MoO<sub>2</sub>Cl<sub>2</sub> + BH<sub>3</sub> → MoH(O)(BH<sub>2</sub>O)Cl<sub>2</sub> (addition, gas phase) by transition-state theory with Eckart tunneling on ωB97M-V//ωB97X-D3(BJ) (remark: not checked against measurements; in ωB97M-V at 300 °C it's limited by collisions, so only an upper bound; overstated, as the saddle lies below the reactants; may be far slower at low pressure) → log10 k at 100 °C (high-pressure limit, k in cm³ molecule⁻¹ s⁻¹) -9.2, log10 k at 200 °C (high-pressure limit, k in cm³ molecule⁻¹ s⁻¹) -9.2, log10 k at 300 °C (high-pressure limit, k in cm³ molecule⁻¹ s⁻¹) -9.2, log10 k at 400 °C (high-pressure limit, k in cm³ molecule⁻¹ s⁻¹) -9.4